{"formula": "β-silicon nitride", "case": "Ag(Si), spin-polarized, total moment 3 μB at charge state 0 and 2 μB at charge state -1", "xc": "DFT (r2SCAN)", "generalized coordinate change ΔQ, charge states 0/-1 [amu^½ Å]": 1.68, "maximum displacement of any atom between the q = 0 and q = -1 geometries [Å]": 0.13}
{"formula": "monoclinic hafnia", "case": "V(O), O sublattice position coordinated by 4 Hf atoms, mean separation 2.20 Å, total spin magnetization 1 μB (charge state -1), 2 μB (charge state -2)", "xc": "HISS", "remark": "the spin is unsure", "generalized coordinate change ΔQ, charge states -1/-2 [amu^½ Å]": 2.34, "maximum displacement of any atom between the q = -1 and q = -2 geometries [Å]": 0.17}
{"formula": "4H-SiC", "sg": "P63mc", "case": "Rh on Si's site, on the hexagonal site of Si, net spin 0 μB at charge +1 and 1 μB at charge 0", "xc": "DD-r²SCAN", "generalized coordinate change ΔQ, charge states +1/0 [amu^½ Å]": 0.72, "maximum displacement of any atom between the q = +1 and q = 0 geometries [Å]": 0.10}
{"formula": "diamond cubic silicon", "case": "Y(i), spin-polarized, total moment 2 μB at charge state +1 and 3 μB at charge state 0", "xc": "DFT (r2SCAN)", "remark": "the spin is unsure", "generalized coordinate change ΔQ, charge states +1/0 [amu^½ Å]": 0.73, "maximum displacement of any atom between the q = +1 and q = 0 geometries [Å]": 0.04}
{"formula": "alpha-quartz silicon dioxide", "case": "Te(O), total spin moment of 2 μB in the +2 charge state and 1 μB in the +1 charge state, with a metastable structure in the +2 charge state", "xc": "HISS", "generalized coordinate change ΔQ, charge states +2/+1 [amu^½ Å]": 9.33, "maximum displacement of any atom between the q = +2 and q = +1 geometries [Å]": 1.14}
{"formula": "corundum (aluminum oxide)", "case": "Ru(i), spin-polarized, total moment 1 μB at charge state -1 and 0 μB at charge state -2", "xc": "HISS", "remark": "one charge is never the lowest (negative U)", "generalized coordinate change ΔQ, charge states -1/-2 [amu^½ Å]": 4.24, "maximum displacement of any atom between the q = -1 and q = -2 geometries [Å]": 0.38}